Computed values

SnGe3S4 (space group Pm), on the lattice of SnGe3Se4
functional: rev-vdW-DF2
average nearest-neighbour interatomic distance: 2.475 Å
average S-site bond length (3 nearest neighbors): 2.551 Å

InTlS2-II, sheared by +4.5% between the [0001] and [11-20] axes
functional: PBEsol
average nearest-neighbour interatomic distance: 2.724 Å
distance from sulfur to the closest atom in its first coordination shell: 2.612 Å
longest S–X distance (X = first-shell neighbor): 2.666 Å

GaScN2 (space group P3m1), on the lattice of GaAlN2
functional: PBE
average nearest-neighbour interatomic distance: 1.904 Å
average Sc-site bond length (4 nearest neighbors): 1.977 Å

cubic HfO2 (space group Fm-3m)
functional: PBE
remark: doubtful
average nearest-neighbour interatomic distance: 2.201 Å
unit-cell edge length a: 5.083 Å
average Hf-site bond length (8 nearest neighbors): 2.201 Å
measured: a = 5.12 Å (fluorite)

GaTlZnO4 (space group R3m, no. 160), at the lattice parameters of ZnTlAlO4
functional: PBE
average nearest-neighbour interatomic distance: 1.999 Å
average Ga-site bond length (5 nearest neighbors): 1.947 Å

Hg3SSeTe (space group P3m1, no. 156), at the lattice parameters of Cd3SSeTe
functional: PBE
average nearest-neighbour interatomic distance: 2.660 Å
average Hg-site bond length (4 nearest neighbors): 2.712 Å

CaB2PtO6 (space group R-3, no. 148), +1.5% equibiaxial strain in (10-10), other strain components zero
functional: PBE
average nearest-neighbour interatomic distance: 1.557 Å
distance from calcium to the closest atom in its first coordination shell: 2.410 Å
longest Ca–X distance (X = first-shell neighbor): 2.430 Å

lanarkite-type MoPb2O5, uniaxially strained by +2% along [010], zero transverse strain
functional: r²SCAN
average nearest-neighbour interatomic distance: 1.979 Å
distance from oxygen to the closest atom in its first coordination shell: 1.768 Å
longest O–X distance (X = first-shell neighbor): 2.323 Å

Cs2S3 (space group Cmc2_1, no. 36), sheared by +5.4% between the [010] and [001] axes
functional: r²SCAN
average nearest-neighbour interatomic distance: 2.631 Å
distance from sulfur to the closest atom in its first coordination shell: 2.081 Å
longest S–X distance (X = first-shell neighbor): 2.082 Å

ordered CrS0.5Se0.5 (space group P4mm, no. 99), at the lattice parameters of Fe2SSe
functional: rev-vdW-DF2
average nearest-neighbour interatomic distance: 2.326 Å
average Cr-site bond length (8 nearest neighbors): 2.457 Å

Hf4TiSe10, sheet, +1% biaxial strain in its plane
functional: r²SCAN
average nearest-neighbour interatomic distance: 2.642 Å
separation of the outermost nuclei along the surface normal: 3.117 Å
distance from hafnium to the closest atom in its first coordination shell: 2.649 Å
longest Hf–X distance (X = first-shell neighbor): 2.688 Å

ordered Sc0.5In0.5N (space group P3m1, no. 156), at the lattice parameters of ScGaN2
functional: PBEsol
average nearest-neighbour interatomic distance: 2.014 Å
average In-site bond length (4 nearest neighbors): 2.055 Å